At the r²SCAN level, Ba$_{4}$Hg$_{5}$O$_{8}$I$_{2}$ (#12) shows a net magnetic moment μ of 0.00 Bohr magnetons per atom.
According to HSE06, TlBiHgF$_{6}$ (#174) has a net magnetic moment μ of 0.00 Bohr magnetons per atom.
At the r²SCAN level, Pb$_{2}$SnF$_{6}$ (#8) shows a net magnetic moment μ of 0.00 Bohr magnetons per atom.
At the r²SCAN level, Re$_{2}$B (#194) shows a net magnetic moment μ of 0.00 Bohr magnetons per atom.
At the r2SCAN+U level, MnV$_{6}$O$_{7}$ (#164) shows a net magnetic moment μ of 0.00 Bohr magnetons per atom.
At the r²SCAN level, Sm$_{3}$Ir$_{2}$Si$_{2}$ (#63) (remark: 4f moments left out) shows a net magnetic moment μ of 0.00 Bohr magnetons per atom.
According to r²SCAN, Ti$_{2}$CrB$_{6}$ (#191) has a net magnetic moment μ of 0.22 Bohr magnetons per atom.
At the r²SCAN level, MnZn (Fd-3m) shows a net magnetic moment μ of 0.00 Bohr magnetons per atom.
According to r2SCANh, Li$_{3}$CuS$_{4}$ (#121) has a net magnetic moment μ of 0.00 Bohr magnetons per atom.
According to r2SCAN+U, Mn$_{2}$FeO$_{4}$ (#141) has a net magnetic moment μ of 0.57 Bohr magnetons per atom. In experiments on Mn2FeO4 (spinel), the saturation moment per atom is 0.221 μB.
According to r²SCAN, MgPtAl$_{2}$ (#63) has a net magnetic moment μ of 0.00 Bohr magnetons per atom.
At the r2SCAN+rVV10 level, Ag$_{2}$PbSnI$_{6}$ (#146) shows a net magnetic moment μ of 0.00 Bohr magnetons per atom.
At the r2SCAN+rVV10 level, Mn$_{2}$SCl$_{2}$ (#164) shows a net magnetic moment μ of 0.00 Bohr magnetons per atom.
According to r²SCAN, LaPtAl (#187) has a net magnetic moment μ of 0.00 Bohr magnetons per atom.
According to r²SCAN, Li$_{2}$TlAlO$_{4}$ (#121) has a net magnetic moment μ of 0.00 Bohr magnetons per atom.
At the r2SCAN+U+rVV10 level, MnB$_{2}$O$_{4}$ (#98) shows a net magnetic moment μ of 0.00 Bohr magnetons per atom.